Crystal & Symmetry & Case & Functional & Remark & Result \\
\hline
SrAgCu & I$\bar{4}$m2 & Pd$_\text{Cu}$, 1 in 10 & MACE-MPA-0 (machine-learned potential) & - & ΔE$_{sub}$ -0.82 eV \\
NbSnS$_{2}$Se$_{2}$ & P$\bar{1}$ & - & HSE06+D3(BJ) & - & volume per atom 21.9 A^3/atom \\
rhombohedral chromic chloride & - & 2D sheet, 2 layers & rev-vdW-DF2 & - & directionally averaged hole effective mass (harmonic mean) 2.789 m0; largest local spin magnetic moment μ$_{spin}$ 2.843 Bohr magnetons \\
YTaGe(100) surface & P4/nmm & 4.0 Å film & LDA & doubtful: it includes the strain energy of another functional's geometry & E$_{surf}$ 1.95 J/m2 \\